Computed values

a-InGaZnO4 (low density, 5.24 g/cc), O atom (bonded to 1 In, 1 Ga and 1 Zn at 1.85 to 2.03 Å), quenched, defect-free, sample ID 1
functional: r²SCAN
remark: such values missed their lab check; a learned potential made the glass
C_Q (e²qQ/h) of ¹⁷O: 5.85 MHz
EFG asymmetry parameter η: 0.44

freestanding (011)-oriented Hf0.5Zr0.5O2 thin film 8 cation layers thick, cut from the ferroelectric orthorhombic Pca2_1 phase, c as the polar axis, Hf layers alternating with Zr layers, each surface carrying 1 adsorbed HF per 37 Å²
functional: PBEsol on r2SCAN+rVV10 geometries
remark: not checked against measurements; includes the effect of the field from its faces' net charge; it may have no barrier to the lower form; rough, as the bare film leaves this phase; only metastable
total-energy change on adsorption per HF added to the pristine slab (negative if stabilizing): -1.488 eV

bare W(110) vs. a-SiO2 (4.1 OH/nm²), initial uptake of AlCl3 after the inhibitor aniline (100 Pa; a layer with a one-molecule gap in each cell wherever it stays), precursor partial pressure 10 Pa
functional: transition-state theory on r2SCAN+rVV10 (no better than guessing on published processes)
remark: this method missed its lab check on sticking probabilities; first steps on ideal surfaces, not a film's selectivity; one patch of a glass that a learned potential made; the reference surface relaxed to a lower form; the slab has a lower form; this approach missed its lab check on selectivity; uptake on SiO2 may be too high; uptake on W(110) may be too high
orders of magnitude by which uptake on W(110) is faster than on SiO2 at 150 °C: 0.0
orders of magnitude by which uptake on W(110) is faster than on SiO2 at 250 °C: 0.0
orders of magnitude by which uptake on W(110) is faster than on SiO2 at 350 °C: 0.0

Sn on Ru's site in amorphous Ru37Ta37N26, mean over sites
functional: r²SCAN
remark: a learned potential made the glass
QB(Sn): 0.04 e
Bader atomic volume of Sn: 17.8 Å^3
atomic magnetic moment of Sn: 0.0 Bohr magnetons
d_min(Sn–X), X = any neighbouring atom: 2.63 Å